[PBEsol on HSE06 geometries] alpha-gallium mononitride, (Va_Ga + Mn_Ga) complex, charge -2, spin 3/2, about Cs symmetry, nucleus: Ga with 4 N at 1.94 to 1.95 Å, 3.2 Å from the atom with the most spin, mean of 2 alike, the lower in isotropic coupling's size of 2 such (remark: may be spin-contaminated): ⁶⁹Ga nuclear quadrupole coupling eQV_zz/h = -1.40 MHz, net spin within the atom's Voronoi cell = 0.009 electrons